Calculated properties

bare Si(100), with buckled dimers (p(2×2)), band of the rock of CH3 bonded to N (mixed with the rock of CH3 bonded to C; the lower in wavenumber of 2 such; 7 modes per cell) at the reacting site after the step Hf(NEtMe)4 → Hf(NEtMe)3* + NEtMe*, 1.2 nm² cell by rev-vdW-DF2 (remark: not checked against measurements; the product may have lower forms) => infrared intensity (per cell, field normal to the surface) 4.1 km/mol
(101) surface of α-cristobalite SiO2 with 4.9 Q³ silanols/nm², band of the rock of CH3 bonded to Si (the higher in wavenumber of 2 such; 2 modes per cell) at the reacting site after the step O-H* + SiMe2(NMe2)2 → O-SiMe2(NMe2)* + HNMe2, 1.6 nm² cell by r2SCAN+rVV10 (remark: not checked against measurements; the product may have lower forms) => infrared intensity (per cell, field normal to the surface) 20 km/mol